DFT results

r²SCAN on PBEsol geometries run on cubic PtAl (P213), Al lattice sites left vacant at random, defect-to-lattice-site ratio 6.2:100, corresponding to 12% of the aluminum positions finished: approximate percentage of the projected density of states at EF on Al atoms = 11 %, approximate percentage of the projected density of states at EF on Pt atoms = 89 %
r²SCAN on PBEsol geometries run on cubic ZrN (Fm-3m), O randomly substituted for N, defect-to-lattice-site ratio 12.0:100, corresponding to 24% of the nitrogen positions finished: approximate percentage of the projected density of states at EF on Zr atoms = 84 %, approximate percentage of the projected density of states at EF on N atoms = 12 %, approximate percentage of the projected density of states at EF on O atoms = 4 %
r²SCAN on PBEsol geometries run on cubic TiC (Fm-3m), Ti lattice sites left vacant at random, defect-to-lattice-site ratio 2.9:100, corresponding to 6% of the titanium positions finished: approximate percentage of the projected density of states at EF on Ti atoms = 53 %, approximate percentage of the projected density of states at EF on C atoms = 47 %
r²SCAN on PBEsol geometries run on cubic TiN (Fm-3m), O randomly substituted for N, defect-to-lattice-site ratio 2.9:100, corresponding to 6% of the nitrogen positions finished: approximate percentage of the projected density of states at EF on Ti atoms = 89 %, approximate percentage of the projected density of states at EF on N atoms = 10 %, approximate percentage of the projected density of states at EF on O atoms = 1 %
r²SCAN on PBEsol geometries run on cubic Al2Ca (Fd-3m), antisite mixing between the sublattices, long-range order parameter S = 0.01, with 1 fully ordered and 0 fully disordered (remark: the lattice partly rebuilt itself on relaxing; a cell changed shape, which a film might not allow) finished: approximate percentage of the projected density of states at EF on Ca atoms = 49 %, approximate percentage of the projected density of states at EF on Al atoms = 51 %
r²SCAN on PBEsol geometries run on Al3Hf (amorphous), generated by melt quenching (remark: a learned potential made the glass) finished: rough fraction of the site-projected N(EF) on Al sites = 26 %, rough fraction of the site-projected N(EF) on Hf sites = 74 %
r²SCAN on PBEsol geometries run on cubic Al3Li (Pm-3m), Al randomly substituted for Li, defect-to-lattice-site ratio 5.8:100, corresponding to 23% of the lithium positions finished: approximate percentage of the projected density of states at EF on Li atoms = 10 %, approximate percentage of the projected density of states at EF on Al atoms = 90 %
r²SCAN on PBEsol geometries run on orthorhombic TiSi2 (Fddd), N atoms randomly occupying interstitial sites, 2.9 defects per 100 lattice sites finished: approximate percentage of the projected density of states at EF on Ti atoms = 81 %, approximate percentage of the projected density of states at EF on Si atoms = 18 %, approximate percentage of the projected density of states at EF on N atoms = 1 %